{"formula": "Si(NH₂)₂(OH)-NHSiH₃ + H2O reaction in aqueous solution (Si–N cleavage, silicon nitride cluster model)", "case": "1 extra explicit H2O, pure water with no added etchant, stepwise via adduct", "xc": "DLPNO-CCSD(T)/CBS//B3LYP-D4 plus ωB97M-V/SMD solvation", "remark": "this method missed its lab check; the change with temperature is unreliable; ωB97M-V's Si-N barriers are far below those from measured etch rates", "common logarithm of the transition-state theory (TST) rate per bond per second in pure water at 80 °C": -0.8, "common logarithm of the transition-state theory (TST) rate per bond per second in pure water at 160 °C": 0.2}
{"formula": "reaction of the silicon oxynitride model cluster Si(OH)₃-OSi(NH₂)₃ with HF in water to break the Si–O bond", "case": "3 additional explicit water molecules, 1 M etchant, associative mechanism", "xc": "ωB97M-V/C-PCM//B3LYP-D4", "remark": "this method missed its lab check; the change with temperature is unreliable", "log10 of the reaction rate per bond in 1/s from the Eyring equation at 80 °C with 1 M etchant": 6.5}
{"formula": "the aqueous cleavage of the Si-Si bond of Si(SiH3)(OH)2-SiH3 (a cluster model of silicon) by F⁻", "case": "4 further explicit waters, etchant at 1 mol/L, associative path", "xc": "ωB97M-V/C-PCM//B3LYP-D4", "remark": "this method missed its lab check; the change with temperature is unreliable", "log10 of the reaction rate per bond in 1/s from the Eyring equation at 80 °C with 1 M etchant": 5.9}
{"formula": "aqueous, acetic acid-promoted hydrolysis of the Si–N linkage of the silicon nitride cluster Si(NH₂)₃–N(SiH₃)₂", "case": "3 additional explicit water molecules, 1 M etchant, associative mechanism", "xc": "PBE0-D3(BJ)/SMD//B3LYP-D4", "remark": "this method missed its lab check; the change with temperature is unreliable; probably overstates the barrier, as another protonated group would leave first; ωB97M-V's Si-N barriers are far below those from measured etch rates", "log10 of the reaction rate per bond in 1/s from the Eyring equation at 80 °C with 1 M etchant": 4.0}
{"formula": "Si–C scission (cluster: Si(OSiH₃)(OH)₂-CH₃, model for: low-k SiCOH, etchant: aq. HF with H₃O⁺)", "case": "1 M pre-complexed etchant, +3 explicit H2O, associative route", "xc": "r2SCAN-D4/SMD//B3LYP-D4", "remark": "this method missed its lab check; the change with temperature is unreliable", "log10 k (Eyring, per bond, k in s⁻¹, 80 °C, 1 M preassociated etchant)": -10.4}
{"formula": "Ge–Ge bond scission by OH⁻ in water for the germanium model cluster Ge(GeH₃)(OH)₂–GeH₃", "case": "1 additional explicit water molecule(s), etchant 1 mol/L, associative pathway", "xc": "ωB97M-V/C-PCM//B3LYP-D4", "remark": "this method missed its lab check; the change with temperature is unreliable; with so few waters the barrier may be far off; ωB97M-V's barriers for Ge and SiGe are far above those from measured etch rates", "log10 of the reaction rate per bond in 1/s from the Eyring equation at 80 °C with 1 M etchant": 6.1}
{"formula": "wet-etch step in which HF in water breaks the Si-O bond of the SiO₂ cluster model Si(OH)₂F-OSiH₃", "case": "1 additional explicit water molecule(s), etchant 1 mol/L, associative pathway", "xc": "PBE0-D3(BJ)/SMD//B3LYP-D4", "remark": "this method missed its lab check; the change with temperature is unreliable", "log10 of the reaction rate per bond in 1/s from the Eyring equation at 80 °C with 1 M etchant": 2.7}
{"formula": "the aqueous cleavage of the Si-O bond of Si(OSiH3)F2-OSiH3 (a cluster model of SiO2) by OH⁻", "case": "1 further explicit water, etchant at 1 mol/L, associative path", "xc": "DLPNO-CCSD(T)/CBS//B3LYP-D4 plus ωB97M-V/SMD solvation", "remark": "this method missed its lab check; the change with temperature is unreliable; with so few waters the barrier may be far off", "log10 of the reaction rate per bond in 1/s from the Eyring equation at 80 °C with 1 M etchant": 3.4}